First-principles data

interstitial H near the interface of Hf0.5Zr0.5O2/SiO2 on Si(001), within the amorphous SiO2 layer, 1.3 Å from its boundary with the upper (001) face of Si (interface 1), q = +1: bound to 1 Si, q = -1: bound to 1 Si by DFT (r2SCAN) (remark: one site in one model; its rebonding leaves an atom further out short of a bond; not converged with the cell's size; its depth differs with its charge; the same calculation in HSE06 missed its lab check) -> effective correlation energy U for defect charge q = 0 0.19 eV
Ga on Hf's site near the interface of amorphous HfO2 on amorphous InGa3Zn2O8, 5.8 Å into the amorphous HfO2 from interface 2, at a site bonded to 7 O by hybrid DFT (HSE06) (remark: one site in one model; includes a wider rearrangement of the stack; involves a charge at which the stack's own anions bond to each other; this method missed its lab check) -> effective correlation energy U for defect charge q = 0 -1.52 eV
Ga vacancy near the interface of SiO2 on the polar faces of GaN, 1.2 Å deep in GaN from interface 2, the N-polar (000-1) face of GaN in contact with SiO2, 4-fold N coordinated by DFT (r2SCAN) (remark: one site in one model; includes a wider rearrangement of the stack; not converged with the cell's size; the same calculation in HSE06 missed its lab check) -> effective correlation energy U for defect charge q = +2 0.41 eV, effective correlation energy U for defect charge q = +1 0.17 eV
interstitial O near the interface of HfO2/SiO2 on Si(110), 1.6 Å into the amorphous HfO2 from interface 3, the second interface of SiO2 with HfO2, bonded to 2 Hf + 1 O at charge 0, bonded to 3 Hf at charge -2 by DFT (r2SCAN) (remark: one site in one model; the defect moves or rebonds away from this site; its depth differs with its charge; the same calculation in HSE06 missed its lab check) -> effective correlation energy U for defect charge q = -1 -0.86 eV
interstitial O near the interface of amorphous HfO2 on amorphous InGaZn4O7, 0.1 Å into the amorphous HfO2 from interface 2, bonded to 1 O at charge +2, bonded to 2 Hf + 1 In at charge -2 by DFT (r2SCAN) (remark: one site in one model; the defect moves or rebonds away from this site; not converged with the cell's size; its depth differs with its charge; the same calculation in HSE06 missed its lab check) -> effective correlation energy U for defect charge q = -1 -1.09 eV
an Al vacancy near the interface of pseudomorphic Al0.5Ga0.5N on GaN(0001), 1.6 Å into the Al0.5Ga0.5N from interface 1, the Ga face, (0001), of GaN against Al0.5Ga0.5N, at a site bonded to 4 N by HISS (remark: one site in one model; the defect moves or rebonds away from this site; a broken-symmetry spin state; the same calculation in HSE06 missed its lab check) -> effective correlation energy U for defect charge q = +2 -0.76 eV, effective correlation energy U for defect charge q = +1 0.81 eV
O vacancy near the SiO2 interface on the polar faces of 4H-SiC (model 3), d = 2.7 Å into a-SiO2 from interface 1, 4H-SiC(0001) Si face / a-SiO2, 2 Si nearest neighbors by DFT (r2SCAN) (remark: one site in one model; the same calculation in HSE06 missed its lab check) -> effective correlation energy U for defect charge q = +1 -0.89 eV
nitrogen vacancy (V_N) in the vicinity of the Al2O3/Al0.25Ga0.75N(0001) interface, interface 2: N-polar Al0.25Ga0.75N(000-1) against Al2O3, site 3.5 Å into Al0.25Ga0.75N with 4 Ga neighbours by HISS (remark: one site in one model; not converged with the cell's size; the same calculation in HSE06 missed its lab check) -> effective correlation energy U for defect charge q = +2 -0.24 eV
near-interfacial Si_i defect in a SiO2/Si3N4 stack, 2.4 Å into amorphous Si3N4 from interface 1, bonded to 2 N + 1 O + 1 Si at charge +2 and to 2 N + 1 Si at charge -2 by hybrid DFT (HSE06) (remark: one site in one model; includes a wider rearrangement of the stack; the defect moves or rebonds away from this site; its depth differs with its charge; this method missed its lab check) -> effective correlation energy U for defect charge q = 0 1.80 eV, effective correlation energy U for defect charge q = -1 -0.05 eV
near-interfacial O vacancy in the Al2O3/InP(001) heterostructure (In-terminated substrate), 4.6 Å into the amorphous Al2O3 from interface 1, the upper cation-terminated (001) face of InP against Al2O3, at a site bonded to 3 Al by HISS (remark: one site in one model; a charge may be bound only by the small cell; a lower structure may be missing; the same calculation in HSE06 missed its lab check) -> effective correlation energy U for defect charge q = +1 -0.13 eV
Ga_Si near the SiO2/Al0.25Ga0.75N polar-face interfaces, 2.0 Å from the N-face Al0.25Ga0.75N (000-1) interface (interface 2) into the amorphous SiO2, bonded to 1 N + 3 O by hybrid DFT (HSE06) (remark: one site in one model; not converged with the cell's size; a broken-symmetry spin state; this method missed its lab check) -> effective correlation energy U for defect charge q = 0 1.23 eV
interstitial H near the interface of Al2O3 on Si(001), 7.9 Å into the Si from interface 2, the lower (001) face of Si against Al2O3, bonded to 2 Si at charge +1, bonded to 1 Si at charge -1 by DFT (r2SCAN) (remark: one site in one model; its depth differs with its charge; the same calculation in HSE06 missed its lab check) -> effective correlation energy U for defect charge q = 0 -0.03 eV
near-interface Zn_Si in a-SiO2/a-InGaZnO4 (model 2), d = 1.9 Å from interface 2 into a-SiO2, local coordination 4 × O by hybrid DFT (HSE06) (remark: one site in one model; includes a wider rearrangement of the stack; involves a charge at which the stack's own anions bond to each other; not converged with the cell's size; this method missed its lab check) -> effective correlation energy U for defect charge q = -1 -0.41 eV
interstitial oxygen in low-density amorphous InGaZnO4 (5.53 g/cm³), where the defect of charge 0 is a peroxide species, each O coordinated to Ga and In, the first at 1.94 and 2.19 Å, the second at 2.02 and 2.14 Å, respectively by HSE06 (relaxed in HSE06) (remark: a learned potential made the glass; not checked against measurements, and a related check on crystals missed; one site in one model) -> effective electron correlation energy (U) -0.83 eV